Calculated properties

At the DFT (r2SCAN) level, As on B's site in cubic BAs (space group F-43m) (in its lowest form at each charge) (remark: not checked against measurements) shows a transition level above valence band (+1/0) of 0.91 eV, a pressure coefficient of the transition level's height above the valence band (+1/0) of 1 meV/GPa and a pressure coefficient of the transition level's depth below the conduction band (+1/0) of -8 meV/GPa. According to DD-RSH-CAM, a Sb atom occupying a La lattice site (Sb_La) in hexagonal La₂O₃ (remark: r2SCAN misplaces the host's 4f levels; the host's gap may be too wide) has a transition level above valence band (+2/0) of 3.28 eV and a transition level below conduction band (+2/0) of 3.00 eV. According to hybrid DFT (HSE06), the W interstitial (Wᵢ) in ZrO₂ (space group P4₂/nmc) (remark: a lower state may be missing; spin-orbit coupling matters here, and is left out; less sure for a partly filled d or f shell; the host's gap may be too narrow; this method missed its lab check) has a transition level above valence band (+4/+2) of 3.09 eV and a transition level below conduction band (+4/+2) of 2.64 eV. At the r2SCAN+rVV10 with spin–orbit coupling level, substitutional chlorine on the sulfur sublattice of an unsupported 2H-MoS₂ monolayer at 2% tensile biaxial strain (remark: such values missed their lab check) shows a transition level above valence band (+1/0) of 0.83 eV, a transition level below conduction band (+1/0) of 0.46 eV and a transition level relative to the vacuum level (+1/0) of -5.19 eV. At the DFT (r2SCAN) level, Al interstitial in a-MgSiO₃ (mean over cells' lowest sites) (remark: not checked against measurements; a learned potential made the glass; charge or spin leaves the guest in some cells) shows a transition level above valence band (+1/0) of 4.05 eV. At the DD-RSH-CAM level, a Ru atom occupying an Y lattice site (Ru_Y) in Y₃Al₅O₁₂ garnet (remark: less sure for a partly filled d or f shell; the host's gap may be too wide) shows a transition level above valence band (+2/+1) of 1.62 eV, a transition level below conduction band (+2/+1) of 6.47 eV, a transition level above valence band (+1/0) of 3.14 eV, a transition level below conduction band (+1/0) of 4.95 eV, a transition level above valence band (0/-1) of 4.22 eV and a transition level below conduction band (0/-1) of 3.87 eV. At the hybrid DFT (HSE06) level, a pair made of a B atom occupying a Ge lattice site and a vacancy on the Si sublattice (B_Ge–V_Si) in zinc-blende SiGe (an ordered alloy, net spin 2 μB at charge -1 and 1 μB at charge -2) (remark: the spin is unsure; the pair isn't bound at some charges) shows a transition level above valence band (-1/-2) of 0.86 eV and a transition level below conduction band (-1/-2) of 0.23 eV. According to hybrid DFT (HSE06), a Zn atom occupying a Ga lattice site (Zn_Ga) in GaN (in its lowest form at each charge) (remark: not checked against measurements) has a transition level above valence band (0/-1) of 0.38 eV, a pressure coefficient of the transition level's height above the valence band (0/-1) of -1 meV/GPa and a pressure coefficient of the transition level's depth below the conduction band (0/-1) of 40 meV/GPa. In the lab, GaN (P63mc) shows a defect level above the valence band of 0.57 eV (for Zn, acceptor, one of four Zn-related levels). According to r2SCAN with HSE06 band edges, the B interstitial (Bᵢ) in CaF₂ (space group Fm3̄m) (remark: a lower state may be missing; an unsure finite-size correction; the host's gap may be too narrow) has a transition level above valence band (+3/+1) of 5.35 eV, a transition level below conduction band (+3/+1) of 4.09 eV, a transition level above valence band (-1/-3) of 8.72 eV and a transition level below conduction band (-1/-3) of 0.73 eV. At the DD-RSH-CAM level, a Mo atom occupying a Hf lattice site (Mo_Hf) in HfO₂ (space group Pca2₁) (remark: less sure for a partly filled d or f shell) shows a transition level above valence band (+2/+1) of 2.63 eV, a transition level below conduction band (+2/+1) of 4.47 eV, a transition level above valence band (+1/0) of 2.96 eV, a transition level below conduction band (+1/0) of 4.14 eV, a transition level above valence band (0/-1) of 4.43 eV and a transition level below conduction band (0/-1) of 2.67 eV. According to HISS, Ta on Si's site in beta-Si3N4 (space group P63/m) (net spin 1 μB at charge -2 and 0 μB at charge -3) (remark: this method missed its lab check) has a transition level above valence band (-2/-3) of 6.13 eV and a transition level below conduction band (-2/-3) of 0.50 eV. According to G0W0@r2SCAN + r2SCAN relaxation energies, a Ce atom occupying a Mg lattice site (Ce_Mg) in MgO (remark: less sure for a partly filled d or f shell; an unsure finite-size correction; the host's gap may be too narrow; not converged with the cell's size; not checked against measurements) has a transition level above valence band (+2/+1) of 3.57 eV. According to DD-r2SCAN, a Hf atom occupying an Al lattice site (Hf_Al) in AlN (in its lowest form at each charge) (remark: not checked against measurements) has a transition level above valence band (+1/0) of 5.45 eV, a pressure coefficient of the transition level's height above the valence band (+1/0) of 10 meV/GPa and a pressure coefficient of the transition level's depth below the conduction band (+1/0) of 34 meV/GPa. According to hybrid DFT (HSE06), Sb substituting for W in free-standing monolayer 2H-WS₂ (remark: such values missed their lab check) has a transition level above valence band (+1/0) of 0.16 eV, a transition level below conduction band (+1/0) of 2.21 eV, a transition level relative to the vacuum level (+1/0) of -5.96 eV, a transition level above valence band (0/-1) of 1.06 eV, a transition level below conduction band (0/-1) of 1.30 eV and a transition level relative to the vacuum level (0/-1) of -5.05 eV. At the DD-r2SCAN level, a Mo atom occupying a Si lattice site (Mo_Si) in 4H-SiC (on the quasi-cubic site of Si, net spin 2 μB at charge 0 and 3 μB at charge -1) (remark: the spin is unsure) shows a transition level above valence band (0/-1) of 3.25 eV and a transition level below conduction band (0/-1) of 0.25 eV. According to dielectric-dependent range-separated hybrid r2SCAN, indium adatom on a free-standing trigonal-prismatic (2H) MoSe₂ monolayer (remark: the defect holds the carrier little better than the perfect sheet does; such values missed their lab check) has a transition level above valence band (0/-1) of 2.48 eV, a transition level below conduction band (0/-1) of -0.04 eV and a transition level relative to the vacuum level (0/-1) of -3.51 eV.